Formula	Case	Method	Remark	Reaction energy of the product desorption step [eV]
α-cristobalite SiO2(101) with mixed OSiMe3/OH termination (2.4 and 2.4 nm⁻², respectively)	etch step (*O)Si(CH3)3 + COF2(g) → (*O)SiF(CH3)2 + CH3(COF)(g) (COF2 replacing CH3), cell area 1.63 nm²	ωB97M-V//r2SCAN+rVV10 with a CCSD(T) cluster correction	not checked against measurements; a better way to the gas may need less	0.63